{"formula": "a-Ga-Zn-O (cation ratio Ga:Zn = 1:5)", "case": "Zn atom (neighbours O at 1.91, 1.95 and 1.99 Å; H at 1.78 Å; nearest metal Zn at 2.88 Å; 1.78 Å from the defect) at an O vacancy holding one H (charge +1; as H on metal; the missing O was bonded to 4 Zn; nearest metals Zn at 1.6 Å, Zn at 2.0 Å, Zn at 2.1 Å, Zn at 2.9 Å and Zn at 3.5 Å)", "xc": "DFT (r2SCAN)", "remark": "such values missed their lab check; a learned potential made the glass", "⁶⁷Zn NQCC (C_Q) [MHz]": -15.9, "η (EFG)": 0.83}
{"formula": "amorphous In-Ga-Zn-O (In:Ga:Zn = 1:3:6)", "case": "Zn atom (bonded to 4 O at 1.93 to 1.97 Å), defect-free, melt-quenched sample 7", "xc": "DFT (r2SCAN)", "remark": "such values missed their lab check; a learned potential made the glass", "⁶⁷Zn NQCC (C_Q) [MHz]": 9.9, "η (EFG)": 0.27}
{"formula": "amorphous In-Ga-Zn-O (In:Ga:Zn = 1:4:1)", "case": "Zn atom (bonded to 4 O and 1 H; to 5 O without the defect; 1.76 Å from the defect) at an O vacancy holding one H (charge +1; as H on metal; the missing O was bonded to 1 In, 2 Ga and 1 Zn; nearest metals Ga at 1.8 Å, Zn at 2.1 Å, Ga at 2.3 Å, In at 2.4 Å and Ga at 3.5 Å)", "xc": "DFT (r2SCAN)", "remark": "such values missed their lab check; a learned potential made the glass", "⁶⁷Zn NQCC (C_Q) [MHz]": 21.5, "η (EFG)": 0.37}
{"formula": "a-In-Zn-O (cation ratio In:Zn = 5:1)", "case": "Zn atom (bonded to 4 O; 2.38 Å from the defect) at interstitial H (charge +1; as a hydroxyl; nearest metals Zn at 2.4 Å, In at 2.7 Å, In at 2.8 Å, In at 3.0 Å and In at 3.5 Å)", "xc": "DFT (r2SCAN)", "remark": "such values missed their lab check; a learned potential made the glass; the sign means little, as η is near 1", "⁶⁷Zn NQCC (C_Q) [MHz]": -16.2, "η (EFG)": 0.95}
{"formula": "amorphous Ga-Zn oxide (Ga:Zn = 1:2)", "case": "Zn atom (bonded to 4 O; to 5 O without the defect; 3.94 Å from the defect) at interstitial H (charge +1; as a hydroxyl; nearest metals Ga at 2.4 Å, Zn at 2.5 Å, Zn at 2.5 Å, Zn at 2.7 Å and Zn at 2.7 Å)", "xc": "LAK on r²SCAN geometries", "remark": "such values missed their lab check; a learned potential made the glass; includes a lasting rearrangement of the glass", "⁶⁷Zn NQCC (C_Q) [MHz]": -15.7}
{"formula": "a-In-Zn-O (cation ratio In:Zn = 1:2)", "case": "Zn atom (with a share of the trapped electrons; neighbours O at 1.96, 2.01 and 2.04 Å; nearest metal In at 2.61 Å; 1.57 Å from the defect) at an O vacancy (charge 0; the missing O was bonded to 1 In and 3 Zn; nearest metals Zn at 1.6 Å, In at 1.6 Å, Zn at 2.2 Å, Zn at 2.8 Å and In at 3.3 Å)", "xc": "LAK on r²SCAN geometries", "remark": "such values missed their lab check; a learned potential made the glass; it may ionize in a larger cell", "⁶⁷Zn NQCC (C_Q) [MHz]": 13.8, "η (EFG)": 0.68}
{"formula": "amorphous In-Ga-Zn-O (In:Ga:Zn = 2:1:3)", "case": "Zn atom (neighbours O at 1.99, 2.05 and 2.06 Å; H at 1.60 Å; nearest metal Zn at 2.70 Å; 1.6 Å from the defect) at an O vacancy holding two H (charge 0; as two H on metals; the missing O was bonded to 2 In and 2 Zn; nearest metals In at 2.2 Å, In at 2.2 Å, Zn at 2.4 Å, Zn at 3.1 Å and Zn at 3.1 Å)", "xc": "LAK on r²SCAN geometries", "remark": "such values missed their lab check; a learned potential made the glass", "⁶⁷Zn NQCC (C_Q) [MHz]": -22.4, "η (EFG)": 0.64}
{"formula": "a-Ga-Zn-O (cation ratio Ga:Zn = 1:1)", "case": "Zn atom (bonded to 5 O; 2.75 Å from the defect) at interstitial H (charge -1; as H on metal; nearest metals Zn at 1.7 Å, Ga at 1.8 Å, Zn at 2.6 Å, Ga at 2.7 Å and Zn at 2.7 Å)", "xc": "DFT (r2SCAN)", "remark": "such values missed their lab check; a learned potential made the glass; usually not the lowest form at this charge; the sign means little, as η is near 1", "⁶⁷Zn NQCC (C_Q) [MHz]": 12.8, "η (EFG)": 0.97}
{"formula": "amorphous In-Zn oxide (In:Zn = 1:1)", "case": "Zn atom (bonded to 4 O at 1.93 to 2.00 Å), defect-free, quenched sample 7", "xc": "DFT (r2SCAN)", "remark": "such values missed their lab check; a learned potential made the glass", "⁶⁷Zn NQCC (C_Q) [MHz]": 16.9, "η (EFG)": 0.45}
{"formula": "a-In-Zn-O (cation ratio In:Zn = 1:3)", "case": "Zn atom (bonded to 6 O at 2.08 to 2.41 Å), defect-free, melt-quenched sample 5", "xc": "DFT (r2SCAN)", "remark": "such values missed their lab check; a learned potential made the glass", "⁶⁷Zn NQCC (C_Q) [MHz]": 12.8, "η (EFG)": 0.32}
{"formula": "a-Ga-Zn-O (cation ratio Ga:Zn = 2:1)", "case": "Zn atom (bonded to 4 O at 1.95 to 2.04 Å), defect-free, melt-quenched sample 7", "xc": "HSE06 on r²SCAN geometries", "remark": "such values missed their lab check; a learned potential made the glass", "⁶⁷Zn NQCC (C_Q) [MHz]": -16.4}
{"formula": "amorphous In-Ga-Zn-O (In:Ga:Zn = 5:1:6)", "case": "Zn atom (bonded to 4 O at 1.91 to 2.01 Å) (the higher in coupling of 2 such), defect-free, melt-quenched sample 7", "xc": "DFT (r2SCAN)", "remark": "such values missed their lab check; a learned potential made the glass", "⁶⁷Zn NQCC (C_Q) [MHz]": 21.0, "η (EFG)": 0.66}
{"formula": "a-In-Zn-O (cation ratio In:Zn = 2:1)", "case": "Zn atom (bonded to 4 O at 1.93 to 2.13 Å), defect-free, melt-quenched sample 5", "xc": "HSE06 on r²SCAN geometries", "remark": "such values missed their lab check; a learned potential made the glass", "⁶⁷Zn NQCC (C_Q) [MHz]": -21.7}
{"formula": "amorphous In-Ga-Zn-O (In:Ga:Zn = 10:1:1)", "case": "Zn atom (bonded to 5 O; 3.24 Å from the defect) at interstitial H (charge -1; as a hydroxyl; nearest metals Ga at 2.4 Å, In at 2.6 Å, In at 2.7 Å, In at 2.7 Å and In at 3.2 Å)", "xc": "HSE06 on r²SCAN geometries", "remark": "such values missed their lab check; a learned potential made the glass; metals trap two of the electrons, and in HSE06 such forms are almost never as stable as charge +1; includes a lasting rearrangement of the glass", "⁶⁷Zn NQCC (C_Q) [MHz]": 33.0}
{"formula": "a-In-Zn-O (cation ratio In:Zn = 1:5)", "case": "Zn atom (bonded to 4 O; 2.44 Å from the defect) at an O vacancy holding two H (charge +2; as one H on metal and a hydroxyl; the missing O was bonded to 4 Zn; nearest metals Zn at 1.9 Å, Zn at 2.0 Å, Zn at 2.2 Å, Zn at 2.4 Å and Zn at 2.7 Å)", "xc": "DFT (r2SCAN)", "remark": "such values missed their lab check; a learned potential made the glass", "⁶⁷Zn NQCC (C_Q) [MHz]": -28.9, "η (EFG)": 0.40}
{"formula": "amorphous In-Ga-Zn-O (In:Ga:Zn = 2:1:1)", "case": "Zn atom (bonded to 3 O; to 4 O without the defect; 2.86 Å from the defect) at interstitial H (charge -1; as H on metal; nearest metals In at 1.8 Å, In at 2.7 Å, Zn at 2.8 Å, Zn at 2.9 Å and Zn at 3.5 Å)", "xc": "HSE06 on r²SCAN geometries", "remark": "such values missed their lab check; a learned potential made the glass; usually not the lowest form at this charge; the sign means little, as η is near 1", "⁶⁷Zn NQCC (C_Q) [MHz]": -49.9}
{"formula": "amorphous In-Ga-Zn oxide (In:Ga:Zn = 1:1:2)", "case": "Zn atom (bonded to 3 O and 1 H; to 4 O without the defect; 1.89 Å from the defect) at an O vacancy holding one H (charge +1; as H on metal; the missing O was bonded to 1 In, 1 Ga and 2 Zn; nearest metals Ga at 1.8 Å, Zn at 2.2 Å, In at 2.5 Å, Zn at 2.9 Å and Ga at 3.2 Å)", "xc": "DFT (r2SCAN)", "remark": "such values missed their lab check; a learned potential made the glass", "⁶⁷Zn NQCC (C_Q) [MHz]": 31.5, "η (EFG)": 0.66}
{"formula": "a-Ga-Zn-O (cation ratio Ga:Zn = 5:1)", "case": "Zn atom (bonded to 4 O; 3.58 Å from the defect) at an O vacancy holding one H (charge +1; as H on metal; the missing O was bonded to 3 Ga; nearest metals Ga at 1.9 Å, Ga at 2.0 Å, Ga at 2.1 Å, Ga at 3.0 Å and Ga at 3.5 Å)", "xc": "DFT (r2SCAN)", "remark": "such values missed their lab check; a learned potential made the glass", "⁶⁷Zn NQCC (C_Q) [MHz]": -26.7, "η (EFG)": 0.48}
{"formula": "amorphous In-Ga-Zn oxide (In:Ga:Zn = 4:1:1)", "case": "Zn atom (bonded to 4 O; 3.87 Å from the defect) at an O vacancy holding one H (charge +1; as H on metal; the missing O was bonded to 2 In, 1 Ga and 1 Zn; nearest metals Ga at 1.6 Å, Zn at 2.1 Å, In at 2.4 Å, In at 2.5 Å and Ga at 3.2 Å)", "xc": "LAK on r²SCAN geometries", "remark": "such values missed their lab check; a learned potential made the glass", "⁶⁷Zn NQCC (C_Q) [MHz]": -20.7}